First-principles data

1. Ca₈Ag₂Al (C2/m, #12): r²SCAN mean Bader effective charge Q_B of Ca 1.12 e, mean Bader effective charge Q_B of Ag -2.95 e, mean Bader effective charge Q_B of Al -3.05 e